Calculations on a surface O atom (bonded to H and 2 Hf, and to Ti of the adsorbate; 1.0 Å below the adsorbate-free surface's top heavy atom) beside the adsorbed product of the step O-H* + Ti(OiPr)4 → O-Ti(OiPr)3* + iPrOH on HfO₂(1̄11) (monoclinic, hydroxylated, 2.3 terminal OH + 2.3 bridging OH + 2.3 H₂O per nm²) (at a coverage of 0.76/nm²) with r2SCAN+rVV10 (remark: the product may have lower forms) yield a d_O-H of 0.97 Å, a smallest bonded O–Hf distance of 2.17 Å, a maximum O–Hf bond length of 2.25 Å and an O(surface)-Ti(adsorbate) bond distance of 2.38 Å. Calculations on a surface O atom (bonded to H and Si, and to Al of the adsorbate; 0.1 Å below the adsorbate-free surface's top heavy atom) beside the adsorbed product of the step O-AlEt2* + O3 → O-AlEt(OOOEt)* (earlier: AlEt3 monomer binds at O-H and loses Et as C2H6) on α-cristobalite SiO2(101) with 4.9 single silanols per nm² (coverage 0.61 per nm²) with r2SCAN+rVV10 (remark: the product may have lower forms) yield a d_O-H of 0.97 Å, a d_O-Si of 1.69 Å and an O(surface)-Al(adsorbate) bond distance of 1.96 Å.